Calculated properties

| compound | space group | case | method | remark | result | expt. |
|---|---|---|---|---|---|---|
| HgPb₃STe₃ | R3m, rhombohedral | - | DFT-HSE06 | - | theoretical smallest direct gap 1.044 eV | - |
| CsO₂Tl | R3̄m, rhombohedral | biaxially strained by -0.75% in the (0001) plane | DFT-PBEsol | - | strain-induced change in total energy 1.272 meV atom⁻¹; mean in-plane stress σ∥ (positive = tensile) -1.323 GPa | - |
| MoP₂V | P3̄m1, trigonal | - | MACE-MPA-0 (machine-learned potential) | - | elastic stiffness c44 227.4 GPa; Poisson's ratio from the Hill-averaged bulk and shear moduli 0.224; polycrystalline longitudinal sound velocity 8.297 km s⁻¹; aggregate shear-wave velocity VS 4.949 km s⁻¹; elastic-constant Debye temperature TD 681.6 K | - |
| CaO₈Zn₇ | P3m1, trigonal | biaxially strained by +0.75% in the (101̄0) plane | DFT-PBEsol | - | lowest ω_opt(Γ) (< 0 if imaginary) 82.57 cm-1 | - |
| α-tungstia | P4/ncc, tetragonal | +3% uniaxial strain parallel to [110] | DFT-r2SCAN | - | theoretical smallest direct gap 0.913 eV | unstrained WO3 (P21/c): smallest direct gap = 3.5 eV (direct optical gap, photoelectrochemical) |
| Sc2InAl2N5 | R3m | - | EV93 | - | hole effective mass mh* harmonically averaged over directions 0.649 m_e | - |
| CdSe₃TeZn₃ | R3m, rhombohedral | - | vdW-DF3-opt2 | - | formation energy from the elements -0.56 eV/atom | - |
| Ca2Pt3Cu | R-3m | - | r2SCAN+SOC | - | formation energy from the elements -0.86 eV/atom | - |
| AsCuLi₂ | F4̄3m, cubic | - | B3LYP | - | theoretical smallest direct gap 1.802 eV | - |
| WFe4 | I4/mmm | - | DFT-PBEsol | - | aggregate shear-wave velocity VS 2.763 km s⁻¹; elastic-constant Debye temperature TD 404.5 K | - |
| AsNO | I2₁2₁2₁, orthorhombic | - | DFT-PBEsol | - | mean atomic volume 15.1 Å^3/atom | - |
| BeHg₂Se₂Te | Imm2, orthorhombic | - | DFT-r2SCAN | - | theoretical smallest direct gap 0.387 eV | - |
| Nb₂Si₂TiZr | P4mm, tetragonal | - | vdW-DF-cx | - | N(E) within ~0.2 eV of EF 0.501 states/eV per atom | - |
| CaLaSe₂ | R3̄m, rhombohedral | - | DFT-PBEsol | - | compression modulus 63 GPa | - |
| IrPS | Pmn2₁, orthorhombic | - | DFT-r2SCAN | - | crystallographic density Dx 9.015 g/cc; mean distance to the closest neighbouring atom 2.237 Å; a 3.614 Å; length of lattice vector b 4.590 Å; cell parameter along the c axis 5.668 Å; average of the 4 shortest interatomic distances from the S site 2.360 Å | IrPS (pyrite type): density = 9.4 g/cm³ (298 K, X-ray density) |
| GeMo₈Si₃ | P422, tetragonal | - | DFT-r2SCAN | - | theoretical Eg 0.00 eV | - |
| AgCuS₆Sc₂Sn₂ | Cm, monoclinic | - | PET-OMAD-S (machine-learned potential) | - | mean atomic volume 20.3 Å^3/atom | - |
| F₆InLa | Fm3̄m, cubic | biaxially strained by +2% in the (001) plane | DFT-r2SCAN | - | theoretical Eg 6.69 eV | - |
| AsNa₂PS₄ | P1, triclinic | -1% uniaxial strain parallel to [001] | DFT (LDA) | - | theoretical smallest direct gap 1.247 eV | - |
| InGa2AlAs4 | Pmm2 | +1.6% biaxial strain in the (001) plane, other dimensions held | r2SCANh | - | theoretical smallest direct gap 1.151 eV | - |
| Al₂Li₂Se₃Te | C2, monoclinic | - | DFT-PBEsol | - | formation energy from the elements -0.95 eV/atom | - |
| SrScGa | P4/nmm | - | DFT-r2SCAN | - | maximum zone-centre phonon frequency ω_max of the modelled cell 250.1 cm-1 | - |
| HfAu4 | I4/m | -0.5% uniaxial strain along [001] | DFT-r2SCAN | - | lowest ω_opt(Γ) (< 0 if imaginary) 71.28 cm-1 | - |
| Ag₂GaInSe₄ | I4̄, tetragonal | - | DFT-PBEsol | - | formation energy from the elements -0.39 eV/atom | - |
| Mg3SrO4 | Cmmm | - | HSE06+BSE | - | RI at 589 nm (incl. excitons) 1.949 | - |
| BaCaZn2Ge2 | Imm2 | - | DFT (LDA) | - | mean atomic volume 23.3 Å^3/atom | - |
| In₂MgN₄Sn | I4̄2m, tetragonal | - | DFT-HSE06 | - | mean atomic volume 14.7 Å^3/atom | - |
| NiTa₂ | Fmmm, orthorhombic | - | DFT-r2SCAN | - | N(E) within ~0.2 eV of EF 0.858 states/eV per atom; mean Fermi speed 4.149 10⁵ m/s | - |
| Al₃BN₂P₂ | P3m1, trigonal | - | DFT-HSE06 | - | N(E) within ~0.2 eV of EF 0.018 states/eV per atom | - |
| CGaNbZr | P3̄m1, trigonal | - | DFT-HSE06 | - | theoretical Eg 0.00 eV | - |
| Ir₄ScY₃ | P4/mmm, tetragonal | - | DFT-PBEsol | doubtful | room-temperature resistivity 3.3 μΩ·cm | - |
| CuInPd | P21/m | - | r2SCAN+SOC | - | mean atomic volume 15.6 Å^3/atom | - |